When a manganese substitutional on tantalum (MnTa) in S2Ta (space group R-3m, no. 166) (1 out of 8) is calculated with TM (remark: doubtful: it includes the strain energy of another functional's geometry), the substitution energy is 1.71 eV.
When a neutral N interstitial in YHf5N6 (space group C2/m) (36-atom cell) is calculated with r²SCAN, the density of states N(E) averaged over approximately EF ± 0.4 eV is 0.224 states/eV per atom.